{"formula": "SiO2 in non-crystalline form", "case": "one N2 molecule", "xc": "r2SCAN on r2SCAN+rVV10 geometries", "remark": "not checked against measurements; a learned potential made the glass", "incorporation energy at the lowest-energy site (relative to the isolated gas species, negative if bound, median of 5 supercells) [eV]": -0.07}
{"formula": "amorphous hydrogenated carbon (a-C:H) containing 36 at.% hydrogen (C96H54 model)", "case": "one H2 molecule", "xc": "rev-vdW-DF2 on r2SCAN+rVV10 geometries", "remark": "not checked against measurements; the glass is a bond-switching model", "incorporation energy at the lowest-energy site (relative to the isolated gas species, negative if bound, median of 5 supercells) [eV]": -0.16}
{"formula": "Si4O5N2 in non-crystalline form", "case": "one NO molecule", "xc": "rev-vdW-DF2 on r2SCAN+rVV10 geometries", "remark": "not checked against measurements; a learned potential made the glass; the search can miss sites where the gas takes an electron or reacts; in some cells a structure isn't fully relaxed", "incorporation energy at the lowest-energy site (relative to the isolated gas species, negative if bound, median of 5 supercells) [eV]": -0.24}
{"formula": "a-SiOCN containing 11 at.% H (Si40O40N18C10H14 cell)", "case": "one CH4 molecule", "xc": "r2SCAN on r2SCAN+rVV10 geometries", "remark": "not checked against measurements; the glass is a bond-switching model", "incorporation energy at the lowest-energy site (relative to the isolated gas species, negative if bound, median of 5 supercells) [eV]": -0.12}
{"formula": "amorphous hydrogenated silicon with 10 at.% hydrogen content (simulated as H12Si108)", "case": "one CO2 molecule", "xc": "r2SCAN+rVV10", "remark": "not checked against measurements; a learned potential made the glass; for the intact gas, which may also react with the glass", "incorporation energy at the lowest-energy site (relative to the isolated gas species, negative if bound, median of 5 supercells) [eV]": -0.13, "zero-point-corrected solution energy at the lowest-energy site (gas-phase reference, negative when bound, median over 5 cells) [eV]": -0.11}
{"formula": "fluorosilicate glass (SiOF) with 7% F (modelled as Si36F8O68)", "case": "one Kr atom", "xc": "rev-vdW-DF2 on r2SCAN+rVV10 geometries", "remark": "not checked against measurements; the glass is a bond-switching model", "incorporation energy at the lowest-energy site (relative to the isolated gas species, negative if bound, median of 5 supercells) [eV]": -0.27}
{"formula": "BPSG oxide with atomic ratios B/Si = 3/14 and P/Si = 2/14 (simulation cell Si28B6P4O75)", "case": "one triplet O2 molecule", "xc": "r2SCAN on r2SCAN+rVV10 geometries", "remark": "not checked against measurements; the glass is a bond-switching model; the search can miss sites where the gas takes an electron or reacts", "incorporation energy at the lowest-energy site (relative to the isolated gas species, negative if bound, median of 5 supercells) [eV]": -0.08}
{"formula": "Al2O3 in non-crystalline form", "case": "one He atom", "xc": "PBE0-D3(BJ) on r2SCAN+rVV10 geometries", "remark": "not checked against measurements; a learned potential made the glass", "incorporation energy at the lowest-energy site (relative to the isolated gas species, negative if bound, median of 5 supercells) [eV]": 0.12}
{"formula": "Si3N4 in non-crystalline form", "case": "one Kr atom", "xc": "r2SCAN+rVV10", "remark": "not checked against measurements; a learned potential made the glass", "incorporation energy at the lowest-energy site (relative to the isolated gas species, negative if bound, median of 5 supercells) [eV]": 1.86, "zero-point-corrected solution energy at the lowest-energy site (gas-phase reference, negative when bound, median over 5 cells) [eV]": 1.89}
{"formula": "amorphous hydrogenated silicon carbonitride (a-SiCN:H) containing 21 at.% hydrogen (Si46N32C26H28 model)", "case": "one Xe atom", "xc": "r2SCAN+rVV10", "remark": "not checked against measurements; the glass is a bond-switching model; in some cells counted from a lower form of the glass", "incorporation energy at the lowest-energy site (relative to the isolated gas species, negative if bound, median of 5 supercells) [eV]": -0.20, "zero-point-corrected solution energy at the lowest-energy site (gas-phase reference, negative when bound, median over 5 cells) [eV]": -0.19}
{"formula": "organosilicate glass (SiCOH) with CH2 as a quarter of its bridges (modelled as Si32C16O48H32)", "case": "one CH4 molecule", "xc": "rev-vdW-DF2 on r2SCAN+rVV10 geometries", "remark": "not checked against measurements; the glass is a bond-switching model", "incorporation energy at the lowest-energy site (relative to the isolated gas species, negative if bound, median of 5 supercells) [eV]": -0.32}
{"formula": "a-SiBCN containing 8 at.% H (Si28B24N54C8H10 cell)", "case": "one CO molecule", "xc": "r2SCAN+rVV10", "remark": "not checked against measurements; the glass is a bond-switching model; for the intact gas, which may also react with the glass; in some cells counted from a lower form of the glass", "incorporation energy at the lowest-energy site (relative to the isolated gas species, negative if bound, median of 5 supercells) [eV]": -0.43, "zero-point-corrected solution energy at the lowest-energy site (gas-phase reference, negative when bound, median over 5 cells) [eV]": -0.41}
{"formula": "HfO2 in non-crystalline form", "case": "one Ar atom", "xc": "r2SCAN on r2SCAN+rVV10 geometries", "remark": "not checked against measurements; a learned potential made the glass", "incorporation energy at the lowest-energy site (relative to the isolated gas species, negative if bound, median of 5 supercells) [eV]": 1.93}
{"formula": "Al2SiO5 in non-crystalline form", "case": "one H2 molecule", "xc": "rev-vdW-DF2 on r2SCAN+rVV10 geometries", "remark": "not checked against measurements; a learned potential made the glass; in some cells counted from a lower form of the glass", "incorporation energy at the lowest-energy site (relative to the isolated gas species, negative if bound, median of 5 supercells) [eV]": -0.02}
{"formula": "amorphous hydrogenated silicon carbonitride (a-SiCN:H) containing 39 at.% hydrogen (Si36N22C28H54 model)", "case": "one HF molecule", "xc": "PBE0-D3(BJ) on r2SCAN+rVV10 geometries", "remark": "not checked against measurements; the glass is a bond-switching model; for the intact gas, which may also react with the glass", "incorporation energy at the lowest-energy site (relative to the isolated gas species, negative if bound, median of 5 supercells) [eV]": -0.70}
{"formula": "porous organosilica glass (SiCOH) with Me/Si = 2/3 (simulation cell: Si27C18O45H54)", "case": "one triplet O2 molecule", "xc": "PBE0-D3(BJ) on r2SCAN+rVV10 geometries", "remark": "not checked against measurements; the glass is a bond-switching model; the search can miss sites where the gas takes an electron or reacts", "incorporation energy at the lowest-energy site (relative to the isolated gas species, negative if bound, median of 5 supercells) [eV]": -0.16}